Simulation summary

At the SevenNet-l3i5 (machine-learned potential) level, NbCo2Ni in R-3m shows a formation energy of -0.22 eV atom⁻¹.

At the LDA level, O replacing F (O_{F}) (site 2 of 6) in a sheet of ZnBi₂F₁₂ (O doping level: 8.33%) (remark: doubtful) shows an E_vac − E_VBM of 9.58 eV.

At the GGA-PBEsol level, NbVAu10 in C2/m (remark: not the ground state) shows a calculated E_g of 0.00 eV.

According to r²SCAN, the (11-20) surface of CoCu3Al6 in P3m1 (8.1 Å film) has a calculated E_g of 0.00 eV.